Relaxed structures from a DFT study of interstitial Pt in GaAlAs2 (P-4m2)

They can include metastable forms and reference structures, such as a clean host or a free molecule. Learned potentials proposed many of the starting structures, and made any amorphous part.

A periodic cell (Al24As48Ga24Pt, charge -1, atomic moments summing to 0.4 μB), relaxed in r2SCAN:
97
Lattice="8.0284 0 -11.3381 4.0142 12.0426 -5.6691 8.0284 4.0142 11.3381" pbc="T T T"
As 10.026 7.998 -12.754
As 10.034 12.005 -12.741
As 14.034 12.101 -12.642
Ga 12.102 8.068 -11.417
Ga 12.027 12.032 -11.281
As 12.048 6.08 -9.958
As 7.938 2.103 -9.877
As 8.019 6.037 -9.921
As 8.014 10.024 -9.932
As 12.031 10.019 -9.909
As 16.053 14.075 -9.923
Al 10.047 6.065 -8.547
Al 10.023 10.045 -8.526
Al 14.042 10.036 -8.514
Al 10.026 2.045 -8.407
As 6.012 11.999 -7.252
As 10.075 12.092 -7.152
As 6.002 3.995 -7.094
As 10.032 4.091 -7.088
As 6.01 7.991 -7.076
As 14.04 8.027 -7.105
As 10.024 8.051 -7.111
As 14.053 12.051 -7.107
Ga 4.012 4.011 -5.667
Ga 8.015 4.019 -5.678
Ga 12.04 4.04 -5.679
Ga 8.042 7.968 -5.678
Ga 12.03 8.048 -5.693
Ga 8.143 11.943 -5.705
Ga 16.057 12.045 -5.684
Ga 12.048 12.062 -5.689
Ga 19.939 15.942 -5.695
Pt 6.007 12.675 -4.735
As 4.012 2.013 -4.267
As 12.03 6.052 -4.26
As 3.898 9.937 -4.276
As 8.135 9.955 -4.283
As 16.06 10.042 -4.26
As 12.053 10.059 -4.267
As 12.035 14.062 -4.255
As 16.036 14.056 -4.258
As 8.021 2.029 -4.249
As 4.003 5.992 -4.231
As 8.009 6.001 -4.237
Al 6.015 10.475 -3.148
Al 6.013 2.083 -2.859
Al 14.039 6.059 -2.865
Al 14.051 10.048 -2.858
Al 10.03 2.02 -2.844
Al 10.025 6.027 -2.842
Al 6.011 6.128 -2.82
Al 10.071 9.999 -2.828
Al 10.053 14.037 -2.813
Al 18.019 14.004 -2.822
Al 14.035 14.056 -2.85
As 6.009 8.247 -1.579
As 13.995 4.042 -1.471
As 1.994 3.986 -1.408
As 10.013 4.022 -1.421
As 6.012 4.087 -1.446
As 10.038 8.014 -1.405
As 14.031 8.051 -1.439
As 10.01 12.018 -1.424
As 14.042 12.05 -1.434
Ga 7.946 8.055 -0.086
Ga 7.998 4.033 -0.006
Ga 12.017 4.019 -0.006
Ga 4.026 4.06 -0.009
Ga 12.039 8.012 0.009
Ga 16.028 8.046 -0.004
Ga 8.022 12.034 0.044
Ga 12.025 12.027 -0.02
Ga 16.057 12.036 -0.009
Ga 16.04 16.049 -0.002
As 4.078 2.118 1.448
As 12.02 6.01 1.435
As 7.999 6.061 1.385
As 8.02 10.011 1.421
As 12.039 10.03 1.419
As 12.031 14.034 1.399
Al 6.007 6.021 2.809
Al 9.997 6.032 2.813
Al 10.021 10.019 2.816
Al 14.046 10.011 2.83
Al 14.036 13.977 2.806
Al 10.029 14.052 2.814
Al 14.007 5.984 2.864
As 6.025 4.022 4.243
As 10.019 4.023 4.234
As 10.031 8.03 4.244
As 10.023 12.035 4.216
Ga 8.014 8.038 5.65
Ga 8.021 4.022 5.671
Ga 12.007 11.97 5.661
As 8.017 6.044 7.073
Al 10.029 6.019 8.469
Al 10.026 10.007 8.51

A periodic cell (Al24As48Ga24Pt, charge +1, atomic moments summing to 0.6 μB), relaxed in r2SCAN:
97
Lattice="8.0284 0 -11.3381 4.0142 12.0426 -5.6691 8.0284 4.0142 11.3381" pbc="T T T"
Pt 11.338 11.884 -14.921
As 10.049 7.995 -12.731
As 10.043 12.048 -12.653
As 14.047 12.032 -12.745
Ga 12.061 8.016 -11.31
Ga 12.075 12.035 -11.27
As 8.071 2.202 -9.883
As 8.03 6.024 -9.923
As 12.041 6.009 -9.901
As 8.028 10.04 -9.927
As 12.046 10.016 -9.885
As 16.048 14.048 -9.917
Al 10.067 2.015 -8.471
Al 10.034 6.002 -8.499
Al 10.025 10.027 -8.499
Al 14.058 10.017 -8.489
Al 14.06 14.048 -8.481
As 6.023 4.008 -7.069
As 10.036 4.014 -7.065
As 6.05 8.012 -7.112
As 10.016 8.018 -7.1
As 14.044 8.014 -7.085
As 6.064 12.029 -7.102
As 10.021 12.03 -7.086
As 14.036 12.031 -7.091
Ga 12.039 4.015 -5.658
Ga 8.036 8.008 -5.652
Ga 12.026 8.028 -5.686
Ga 12.029 12.039 -5.675
Ga 16.031 12.026 -5.67
Ga 8.03 4.003 -5.65
Ga 8.041 12.035 -5.633
As 4.019 5.991 -4.258
As 12.012 6.035 -4.265
As 12.032 10.034 -4.263
As 12.019 14.043 -4.255
As 16.014 14.034 -4.257
As 4.013 2.004 -4.245
As 8.038 2.013 -4.212
As 8.027 6.011 -4.232
As 8.044 10.02 -4.235
As 16.056 10.028 -4.25
As 4.107 9.688 -4.118
Al 14.021 6.037 -2.891
Al 14.036 10.047 -2.861
Al 6.018 1.991 -2.824
Al 6.021 6.003 -2.831
Al 10.033 6.009 -2.821
Al 6.099 9.977 -2.753
Al 10.05 10.023 -2.825
Al 10.037 14.038 -2.824
Al 14.016 14.031 -2.85
Al 17.943 14.012 -2.775
As 14.002 4.034 -1.493
As 14.001 8.033 -1.465
As 2.023 4.015 -1.435
As 6.011 3.999 -1.418
As 10.044 4.01 -1.403
As 6.048 7.974 -1.367
As 10.028 8.018 -1.416
As 10.032 12.031 -1.417
As 14.04 12.036 -1.428
Ga 16.048 4.214 -0.209
Ga 16.022 8.141 -0.129
Ga 4.017 4.008 0.013
Ga 8.024 4.003 -0.004
Ga 12.055 4.019 0.018
Ga 8.047 7.999 0.036
Ga 12.024 8.034 0
Ga 8.03 12.037 0.007
Ga 12.037 12.032 -0.004
Ga 16.04 12.051 -0.007
As 4.019 2.006 1.435
As 8.025 5.997 1.436
As 12.031 6.033 1.422
As 8.021 10.026 1.421
As 12.04 10.035 1.424
As 12.044 14.048 1.408
Al 6.021 6.008 2.845
Al 10.028 6.022 2.833
Al 14.024 6.053 2.826
Al 10.023 10.021 2.819
Al 14.048 10.01 2.823
Al 10.034 14.045 2.801
Al 14.038 14.034 2.817
As 10 4.005 4.222
As 10.028 8.026 4.244
As 9.99 12.039 4.214
As 6.009 4.004 4.252
Ga 12.016 11.923 5.548
Ga 8.01 4.016 5.665
Ga 11.94 4.026 5.685
Ga 8.023 8.022 5.663
Ga 12.031 8.009 5.661
As 8.029 6.021 7.086
Al 10.031 6.019 8.495
Al 10.038 10.037 8.482

A periodic cell (Al24As48Ga24Pt, charge +2), relaxed in r2SCAN with forces of up to 0.13 eV/Å left:
97
Lattice="8.0284 0 -11.3381 4.0142 12.0426 -5.6691 8.0284 4.0142 11.3381" pbc="T T T"
As 10.019 8.005 -12.768
As 10.028 12.003 -12.752
As 14.041 12.01 -12.756
Ga 8.147 3.925 -11.282
Ga 12.007 8.009 -11.337
Ga 12.031 12.014 -11.342
As 8.024 1.932 -9.9
As 8.019 5.986 -9.935
As 12.034 5.996 -9.928
As 8.02 10.005 -9.927
As 12.035 10.014 -9.925
As 16.05 13.96 -9.879
Al 6.032 1.97 -8.466
Al 10.038 1.959 -8.506
Al 6.043 5.991 -8.489
Al 10.038 5.991 -8.519
Al 6.028 10.005 -8.508
Al 10.024 10.024 -8.527
Al 14.039 10.017 -8.525
Al 14.019 13.983 -8.5
As 6.014 3.991 -7.08
As 10.005 3.984 -7.098
As 6.021 8.005 -7.09
As 10.01 8.013 -7.13
As 14.069 8.018 -7.124
As 6.022 12.011 -7.1
As 10.024 12.016 -7.099
As 14.05 11.998 -7.087
Ga 12.038 8.051 -5.765
Ga 12.019 3.791 -5.737
Ga 8.015 3.981 -5.657
Ga 4.016 7.987 -5.669
Ga 8.034 8.022 -5.685
Ga 4.037 11.981 -5.671
Ga 8.022 12.027 -5.682
Ga 12.029 12.021 -5.691
Ga 16.05 12.034 -5.668
As 12.101 5.979 -4.433
As 4.012 1.971 -4.256
As 8.016 1.977 -4.25
As 4.013 5.985 -4.25
As 8.008 10.023 -4.263
As 12.034 10.015 -4.269
As 16.066 10.029 -4.254
As 12.042 14.021 -4.257
As 16.051 14.043 -4.251
As 8.022 6.026 -4.247
As 4.008 9.989 -4.247
Al 10.048 5.817 -2.941
Al 14.051 5.901 -2.871
Al 10.017 10.103 -2.875
Al 14.054 10.074 -2.871
Al 2.024 1.975 -2.833
Al 6.01 1.973 -2.842
Al 2.01 6.004 -2.837
Al 6.008 5.985 -2.832
Al 6.013 10.013 -2.838
Al 14.043 14.05 -2.844
Al 18.056 14.025 -2.839
Pt 11.921 7.241 -2.25
As 10.024 3.94 -1.414
As 2.039 3.987 -1.437
As 6.016 3.98 -1.435
As 14.063 3.96 -1.411
As 5.976 7.999 -1.433
As 14.123 8.127 -1.367
As 14.052 12.049 -1.43
As 10.033 12.072 -1.421
As 9.936 8.229 -1.288
Ga 4.028 3.99 -0.002
Ga 8.002 3.965 -0.016
Ga 12.045 3.996 -0.017
Ga 8.019 11.989 -0.022
Ga 16.054 12.018 -0.011
Ga 12.047 12.059 -0.03
Ga 16.047 16.025 -0.001
Ga 7.885 7.929 0.077
Ga 12.09 8.015 0.187
As 4.008 1.988 1.416
As 8.03 9.998 1.409
As 12.043 14.034 1.429
As 8.019 5.937 1.452
As 12.046 5.962 1.476
As 12.041 10.092 1.453
Al 6.017 2.008 2.811
Al 5.992 5.996 2.836
Al 10.017 10.003 2.848
Al 10.05 13.997 2.843
Al 10.025 5.997 2.865
As 6.027 4.002 4.264
As 10.019 3.995 4.263
As 10.031 8.006 4.256
As 10.033 12.008 4.258
Ga 8.023 4.004 5.696
Ga 8.018 8.033 5.664
Ga 12.035 7.994 5.677
As 8.038 6.04 7.104

A periodic cell (Al24As48Ga24Pt), relaxed in r2SCAN:
97
Lattice="8.0284 0 -11.3381 4.0142 12.0426 -5.6691 8.0284 4.0142 11.3381" pbc="T T T"
As 10.002 12.042 -12.752
As 10.037 8.037 -12.732
As 14.01 12.049 -12.741
Ga 8.011 0.013 -11.312
Ga 12.05 8.029 -11.334
Ga 12.002 12.04 -11.332
Ga 8.098 8.054 -11.208
As 8.016 2.022 -9.897
As 8.033 6.003 -9.873
As 12.034 6.021 -9.912
As 12.024 10.033 -9.91
As 8.014 10.082 -9.873
As 16.038 14.104 -9.866
Al 10.029 2.01 -8.492
Al 6.023 6.017 -8.475
Al 10.043 6.015 -8.477
Al 10.028 10.043 -8.484
Al 14.029 10.024 -8.496
Al 6.007 10.051 -8.461
As 6.005 4.009 -7.075
As 10.024 4.01 -7.072
As 5.996 8.03 -7.082
As 10.028 8.031 -7.081
As 14.03 8.032 -7.076
As 10.025 12.047 -7.088
As 14.048 12.035 -7.102
As 6.001 12.06 -7.067
Ga 8.012 4.01 -5.659
Ga 12.031 4.037 -5.665
Ga 8.009 8.023 -5.68
Ga 8.017 12.045 -5.668
Ga 12.039 12.039 -5.694
Ga 16.044 12.028 -5.668
Ga 12.029 8.046 -5.646
As 8.002 10.023 -4.267
As 16.067 9.998 -4.284
As 12.034 14.076 -4.344
As 16.075 14.067 -4.297
As 4 2.027 -4.229
As 8.007 2.004 -4.24
As 3.997 6.035 -4.233
As 8.016 6.023 -4.248
As 12.034 6.032 -4.237
As 4.003 10.044 -4.228
As 12.032 10.057 -4.227
Al 14.082 10.023 -2.861
Al 14.104 14.076 -2.869
Al 6.008 2.015 -2.822
Al 10.003 2.016 -2.814
Al 6.01 6.029 -2.836
Al 10.023 6.018 -2.839
Al 14.052 6.028 -2.843
Al 6.016 10.042 -2.825
Al 9.994 10.022 -2.844
Al 18.041 10.05 -2.827
Al 18.041 14.048 -2.827
Pt 12.079 12.795 -2.053
As 14.352 12.012 -1.513
As 1.984 4.025 -1.427
As 5.999 4.028 -1.416
As 10.019 4.025 -1.414
As 14.049 4.042 -1.414
As 6.023 8.033 -1.419
As 10.022 8.021 -1.43
As 14.049 8.032 -1.43
As 9.787 11.993 -1.43
Ga 3.986 4.016 -0.001
Ga 12.043 4.032 -0.016
Ga 8.009 4.11 -0.008
Ga 8.025 8.042 -0.003
Ga 12.036 8.001 -0.03
Ga 16.045 8.034 0.005
Ga 7.91 12.087 0.117
Ga 11.95 12.002 0.193
As 3.993 2.012 1.41
As 12.034 6.022 1.422
As 8.01 10.03 1.444
As 8.014 6.06 1.455
As 12.04 9.964 1.454
As 12.023 14.069 1.491
Al 5.982 2.02 2.829
Al 10.04 6.032 2.842
Al 14.033 6.022 2.843
Al 5.996 6.031 2.855
Al 10.019 10.036 2.851
Al 10.02 14.068 2.882
As 6 4.019 4.249
As 10.04 4.023 4.236
As 10.034 8.031 4.248
As 10.024 12.043 4.255
Ga 8.023 3.973 5.645
Ga 12.018 4.043 5.679
Ga 8.028 7.995 5.655
Ga 12.026 8.042 5.684
Ga 12.024 12.054 5.684
As 8.021 5.991 7.077
Al 10.012 6.026 8.508

A periodic cell (Al24As48Ga24Pt, charge -2), relaxed in r2SCAN:
97
Lattice="8.0284 0 -11.3381 4.0142 12.0426 -5.6691 8.0284 4.0142 11.3381" pbc="T T T"
Ga 12.041 12.04 -16.992
Al 10.036 10.009 -14.167
Al 10.015 5.952 -14.108
As 10.02 8.006 -12.748
As 10.035 12.003 -12.746
As 14.04 11.978 -12.682
Ga 8.021 8.031 -11.318
Ga 12.037 8.015 -11.339
Ga 12.028 12.026 -11.299
Ga 8.752 4.009 -10.755
As 12.017 10.019 -9.899
As 8.015 10.053 -9.92
As 16.057 14.046 -9.924
As 7.98 1.902 -9.799
As 7.985 6.12 -9.798
As 12.036 6.105 -9.807
Al 14.036 10.034 -8.505
Al 6.024 10.077 -8.497
Al 10.01 10.054 -8.486
Al 10.011 1.915 -8.431
Al 5.991 1.99 -8.438
Al 5.994 6.049 -8.436
Al 10.016 6.105 -8.43
As 6.009 4.021 -7.052
As 10.002 4.006 -7.109
As 14.051 8.038 -7.08
As 6.019 8.082 -7.076
As 6.005 12.087 -7.084
As 10.003 12.088 -7.124
As 14.034 12.053 -7.104
As 10.013 8.091 -7.02
Ga 4.022 0.005 -5.68
Ga 12.003 4 -5.7
Ga 4.025 8.032 -5.676
Ga 12.037 8.052 -5.652
Ga 8.016 12.063 -5.67
Ga 12 12.074 -5.699
Ga 16.062 12.051 -5.703
Ga 4.004 4.018 -5.616
Ga 8.035 4.017 -5.643
Ga 8.01 8.051 -5.625
As 3.972 1.969 -4.26
As 12.008 6 -4.29
As 3.982 6.069 -4.256
As 12.014 10.083 -4.272
As 16.048 10.051 -4.267
As 16.066 14.046 -4.259
As 12.05 14.07 -4.268
As 8.002 1.999 -4.24
As 8.004 6.036 -4.235
As 4.004 10.025 -4.246
As 8.008 10.059 -4.222
Al 10.025 2.018 -2.851
Al 14.014 6.033 -2.892
Al 14.021 10.028 -2.878
Al 14.048 14.035 -2.855
Al 1.97 2.11 -2.77
Al 5.993 2.107 -2.822
Al 6 5.934 -2.813
Al 10.028 6.024 -2.843
Al 6.003 10.018 -2.813
Al 10.032 10.036 -2.829
Al 10.063 14.038 -2.823
Pt 16.526 8.07 -1.831
As 3.041 4.025 -1.736
As 14.048 8.026 -1.528
As 10.084 4.018 -1.429
As 14.075 4.035 -1.44
As 6.016 7.993 -1.433
As 10.077 8.027 -1.406
As 10.055 12.034 -1.397
As 14.065 12.029 -1.432
As 5.976 4.017 -1.344
Ga 8.021 4.016 -0.088
Ga 12.079 4.016 -0.013
Ga 8.028 8.01 -0.009
Ga 12.122 8.026 0.018
Ga 8.041 12.017 0.024
Ga 12.07 12.035 0.006
Ga 3.137 4.011 0.666
As 8.034 6 1.406
As 12.055 6.013 1.433
As 8.033 10.011 1.437
As 12.055 10.035 1.44
As 12.053 14.058 1.412
As 4.009 1.919 1.539
Al 6.041 6.028 2.845
Al 10.028 6.022 2.822
Al 10.039 10.022 2.842
Al 10.039 14.066 2.821
As 6.012 4.01 4.243
As 10.046 4 4.219
As 10.047 12.056 4.221
As 10.05 8.02 4.251
Ga 8.038 4.013 5.638
Ga 8.029 8.038 5.661
As 8.017 6.015 7.063

A periodic cell (Al24As48Ga24Pt, charge -1, atomic moments summing to 0.5 μB), relaxed in r2SCAN:
97
Lattice="8.0284 0 -11.3381 4.0142 12.0426 -5.6691 8.0284 4.0142 11.3381" pbc="T T T"
As 10.027 8.002 -12.75
As 10.038 12.006 -12.745
As 14.039 12.112 -12.637
Ga 12.106 8.069 -11.418
Ga 12.027 12.038 -11.279
As 12.05 6.079 -9.961
As 7.933 2.094 -9.875
As 8.012 6.039 -9.926
As 8.014 10.024 -9.936
As 12.023 10.019 -9.912
As 16.059 14.077 -9.914
Al 10.044 6.061 -8.552
Al 10.017 10.047 -8.521
Al 14.041 10.039 -8.522
Al 10.029 2.045 -8.414
As 6.014 11.99 -7.257
As 6.009 4.006 -7.09
As 10.03 4.09 -7.094
As 6.008 7.991 -7.071
As 10.035 8.041 -7.118
As 14.036 8.036 -7.11
As 14.052 12.046 -7.107
As 10.077 12.091 -7.149
Ga 8.022 4.02 -5.677
Ga 12.035 4.037 -5.681
Ga 8.049 7.971 -5.686
Ga 12.032 8.04 -5.687
Ga 8.139 11.937 -5.706
Ga 16.054 12.04 -5.682
Ga 12.05 12.062 -5.684
Ga 19.944 15.942 -5.702
Pt 6.01 12.676 -4.741
As 4.004 2.011 -4.268
As 12.033 6.04 -4.254
As 3.896 9.937 -4.28
As 8.127 9.947 -4.279
As 16.058 10.036 -4.256
As 12.053 10.051 -4.271
As 16.035 14.05 -4.261
As 12.038 14.063 -4.256
As 8.013 2.03 -4.242
As 4.006 5.984 -4.238
As 8.013 6.005 -4.243
Al 6.011 10.486 -3.144
Al 6.004 2.081 -2.854
Al 14.044 6.065 -2.858
Al 14.047 10.052 -2.855
Al 10.029 2.016 -2.845
Al 10.024 6.029 -2.842
Al 6.014 6.123 -2.82
Al 10.07 10.001 -2.829
Al 10.059 14.038 -2.807
Al 18.016 14.006 -2.821
Al 14.036 14.06 -2.845
As 6.015 8.248 -1.587
As 13.987 4.045 -1.467
As 1.997 3.995 -1.411
As 10.012 4.019 -1.432
As 6.009 4.084 -1.443
As 10.03 8.015 -1.406
As 14.037 8.056 -1.436
As 10.009 12.016 -1.422
As 14.04 12.051 -1.434
Ga 7.947 8.051 -0.081
Ga 8.002 4.033 -0.008
Ga 12.007 4.02 -0.005
Ga 4.024 4.053 -0.003
Ga 12.037 8.016 0.001
Ga 16.032 8.045 0
Ga 12.023 12.029 -0.021
Ga 16.051 12.04 -0.011
Ga 16.045 16.051 -0.007
Ga 8.026 12.039 0.053
As 12.021 6.014 1.428
As 8 6.053 1.389
As 8.028 10.009 1.42
As 12.041 10.028 1.413
As 12.03 14.033 1.396
As 4.088 2.106 1.451
Al 6.006 6.025 2.814
Al 10.001 6.034 2.815
Al 10.028 10.02 2.819
Al 14.043 10.02 2.833
Al 14.036 13.971 2.804
Al 10.034 14.055 2.821
Al 14.002 5.992 2.873
As 6.022 4.024 4.247
As 10.022 4.027 4.237
As 10.026 8.028 4.245
As 10.017 12.033 4.216
Ga 8.008 8.038 5.65
Ga 8.022 4.024 5.669
Ga 12.039 8.021 5.662
Ga 12 11.969 5.659
As 8.023 6.043 7.075
Al 10.03 6.018 8.48
Al 10.029 10.015 8.509

A periodic cell (Al12As24Ga12Pt, charge +2), relaxed in r2SCAN:
49
Lattice="-4.0142 -8.0284 -5.6691 4.0142 -8.0284 5.6691 -8.0284 4.0142 5.6691" pbc="T T T"
Al -5.954 -6.105 -2.826
Al -1.981 -10.043 -2.58
Al -1.931 -6.025 -2.609
As -5.9 -4.043 -1.476
As -1.949 -12.104 -1.315
As -6.02 -8.004 -1.325
As -1.935 -3.969 -1.323
As -1.985 -8.025 -1.176
Ga -7.997 -4.037 -0.272
Ga -3.987 -12.053 0.043
Ga -4.039 -8.003 0.133
Ga 0.059 -8.016 0.144
Ga -3.967 -4.017 0.054
As -3.975 -10.047 1.439
As -8.133 -5.963 1.413
Pt -10.022 -4.021 1.431
As -8.075 -2.08 1.37
As -3.993 -2.003 1.442
As 0.147 -14.113 1.464
As 0.068 -10.082 1.479
As -4.039 -5.983 1.493
As 0.016 -5.98 1.509
As 0.09 -1.931 1.499
Al -6.03 -9.988 2.714
Al -1.968 -10.035 2.832
Al -6.072 -5.935 2.848
Al -6.029 -2.067 2.837
Al -2.016 -6.002 2.888
Al -2.003 -1.946 2.912
As -6.009 -12.053 3.981
As -6.043 -8.019 4.15
As 1.99 -8.049 4.212
As -6.056 -0.002 4.173
As -1.992 -8.051 4.252
As -6.049 -4 4.298
As -1.959 -3.991 4.269
Ga -4.064 -8.038 5.574
Ga -3.996 -4.004 5.64
Ga -4.104 0.003 5.619
Ga -7.918 -8.04 5.685
Ga 0.009 -8.049 5.677
Ga -7.934 0.018 5.719
As -4.004 -6.055 7.02
As 0.085 -6.059 7.076
As -4.051 -1.986 7.052
Al -1.979 -6.087 8.367
Al -5.945 -6.058 8.507
Al -5.992 -1.989 8.531
Ga -3.981 -4.028 11.116

A periodic cell (Al24As48Ga24Pt), relaxed in r2SCAN:
97
Lattice="8.0284 0 -11.3381 4.0142 12.0426 -5.6691 8.0284 4.0142 11.3381" pbc="T T T"
Al 10.052 10.035 -14.124
As 14.04 12.039 -12.764
As 10.053 8.018 -12.735
As 10.065 12.049 -12.727
Ga 12.053 8.017 -11.321
Ga 8.035 12.036 -11.339
Ga 12.063 12.056 -11.303
As 8.04 2.018 -9.906
As 8.021 6.028 -9.922
As 12.048 6.014 -9.899
As 8.035 10.038 -9.914
As 12.04 10.031 -9.911
As 16.071 14.047 -9.939
Al 6.052 1.999 -8.481
Al 10.033 2.009 -8.494
Al 6.028 6.013 -8.49
Al 10.029 6.019 -8.506
Al 6.044 10.032 -8.487
Al 10.037 10.031 -8.503
Al 14.032 10.014 -8.498
Al 14.115 14.046 -8.451
As 6.037 4.008 -7.072
As 10.03 4.018 -7.09
As 6.063 8.023 -7.082
As 10.048 8.027 -7.093
As 14.058 8.018 -7.078
As 6.053 12.043 -7.08
As 10.025 12.038 -7.093
As 14.012 12.007 -7.077
Pt 17.085 14.029 -6.287
Ga 4.022 4.009 -5.668
Ga 12.035 4.003 -5.682
Ga 4.061 8.008 -5.67
Ga 8.055 8.03 -5.664
Ga 12.043 8.024 -5.672
Ga 8.041 12.038 -5.659
Ga 12.011 12.024 -5.67
Ga 8.042 4.007 -5.645
Ga 15.969 11.952 -5.608
As 12.009 6.015 -4.26
As 4.003 10.034 -4.255
As 11.998 14.048 -4.266
As 4.014 2.004 -4.247
As 8.071 2.015 -4.202
As 4.028 6.013 -4.242
As 8.025 6.028 -4.242
As 8.035 10.035 -4.235
As 12.043 10.029 -4.242
As 16.081 9.999 -4.216
As 15.985 14.069 -4.026
Al 14.005 6.066 -2.876
Al 2.013 2.005 -2.822
Al 6.03 2.002 -2.835
Al 2.039 6.023 -2.817
Al 6.022 6.012 -2.83
Al 10.016 6.029 -2.829
Al 6.011 10.029 -2.84
Al 10.039 10.03 -2.825
Al 14.049 10.045 -2.83
Al 10.019 14.045 -2.825
Al 13.925 14.041 -2.79
As 14.16 4.098 -1.471
As 2.007 4.014 -1.411
As 6.002 4.009 -1.421
As 10.003 4.042 -1.404
As 6.016 8.021 -1.424
As 10.033 8.028 -1.408
As 14.047 8.036 -1.425
As 10.039 12.037 -1.414
As 14.028 12.035 -1.401
Ga 0.043 0.016 0.007
Ga 4.007 4.008 0.011
Ga 7.996 4.025 -0.002
Ga 8.015 8.021 -0.004
Ga 12.049 8.046 -0.002
Ga 16.054 8.029 0
Ga 8.02 12.046 -0.019
Ga 12.035 12.03 0.028
Ga 16.055 12.05 -0.004
Ga 11.965 4.1 0.057
As 4.006 2.005 1.433
As 8.028 6.023 1.429
As 7.992 10.037 1.406
As 12.038 10.028 1.446
As 12.091 14.055 1.412
As 12.068 6.065 1.453
Al 6.026 6.011 2.846
Al 10.037 6.002 2.836
Al 9.989 9.964 2.792
Al 10.083 14.04 2.763
As 10.166 11.948 4.172
As 6.027 4.01 4.259
As 10.027 4.014 4.259
As 10.036 8.002 4.253
Ga 8.033 4.024 5.687
Ga 8.038 8.009 5.673
As 8.021 6.026 7.116

A periodic cell (Al12As24Ga12Pt), relaxed in r2SCAN with forces of up to 0.16 eV/Å left:
49
Lattice="-4.0142 -8.0284 -5.6691 4.0142 -8.0284 5.6691 -8.0284 4.0142 5.6691" pbc="T T T"
Al -2.07 -6.028 -2.85
Al -2.051 -10.039 -2.814
Al -6.057 -6.041 -2.828
As -2.047 -12.04 -1.417
As -6.03 -8.039 -1.397
As -2.045 -8.026 -1.433
As -6.08 -4.036 -1.419
As -2.281 -3.965 -1.409
Ga -0.046 -12.033 0.014
Ga -4.021 -8.048 0.011
Ga -0.042 -7.999 -0.015
Ga -8.092 -4.161 -0.03
Ga -7.938 -8.097 0.144
Ga -4.176 -4.056 0.131
Ga -0.083 -3.982 0.096
As -8.058 -2.085 1.291
As -0.053 -14.05 1.408
As -4.048 -10.052 1.433
As -0.055 -10.012 1.402
As -0.032 -6.015 1.446
As -4.054 -2.005 1.442
As -0.045 -1.972 1.444
As -8.047 -6.061 1.485
As -4.053 -6.071 1.476
Al -2.04 -10.042 2.841
Al 1.931 -10.034 2.832
Al -6.037 -10.055 2.868
Al -6.046 -6.027 2.89
Al -2.025 -6.027 2.859
Al 1.968 -6.02 2.857
Al -6.021 -2.006 2.872
Al -2.053 -2.014 2.86
Pt -8.051 -0.672 3.415
As -6.081 -12.066 4.247
As -2.033 -8.038 4.242
As 1.959 -8.03 4.241
As -6.078 -8.042 4.252
As -6.038 -4.021 4.27
As -2.044 -4.024 4.262
As -5.831 0.065 4.303
Ga -4.055 -8.07 5.632
Ga -0.036 -8.041 5.673
Ga 3.956 -8.018 5.663
Ga -4.044 -4.077 5.697
Ga -0.032 -4.025 5.675
As -4.053 -6.093 7.113
As -0.025 -6.028 7.08
As -4.033 -2.086 7.146
Al -2.017 -6.04 8.505

A periodic cell (Al12As24Ga12Pt, charge -2), relaxed in r2SCAN with forces of up to 0.18 eV/Å left:
49
Lattice="-4.0142 -8.0284 -5.6691 4.0142 -8.0284 5.6691 -8.0284 4.0142 5.6691" pbc="T T T"
Al -5.963 -5.687 -3.034
Al -2.025 -10.026 -2.856
As -1.979 -12.012 -1.463
As -5.99 -7.895 -1.492
As -2.055 -8.017 -1.446
As -2.054 -4.008 -1.433
As -6.019 -3.944 -1.361
Ga -4.08 -8.055 -0.026
Ga -0.064 -8.018 -0.011
Ga -8.06 -3.983 -0.028
Ga -4.026 -4.045 0.045
Ga -0.041 -4.03 0.016
Ga -3.087 -12.197 0.811
As 0.081 -14.029 1.333
As -4.062 -9.975 1.421
As -0.061 -10.042 1.386
As -4.059 -6.069 1.368
As -8.08 -5.993 1.369
As -0.069 -6.03 1.437
As -8.043 -1.97 1.387
As -4.003 -2.044 1.401
As -0.038 -2 1.421
Al -2.078 -10.053 2.8
Al -6.068 -9.986 2.771
Al 1.93 -10.035 2.815
Al -6.061 -5.968 2.764
Al -2.105 -6 2.827
Al 1.983 -5.97 2.802
Al -10.027 -1.99 2.818
Al -6.03 -1.925 2.795
Al -2.013 -1.956 2.897
As -6.048 -12.008 4.173
As -6.002 -7.973 4.161
As -2.04 -8.025 4.197
As 2 -8.004 4.195
As -6.133 -3.956 4.176
As -2.104 -4.049 4.238
As -6.132 0.084 4.214
Ga -7.976 -8.006 5.574
Ga -4.039 -8.005 5.621
Ga -0.016 -8.045 5.589
Ga -4.123 -3.981 5.577
Ga -4.032 0.045 5.564
Pt -1.044 -5.529 5.942
As -4.146 -5.988 7.02
As -4.074 -1.97 7.018
As 0.085 -6.874 7.714
Al -2.057 -5.928 8.331
Ga -4.02 -4.028 11.304
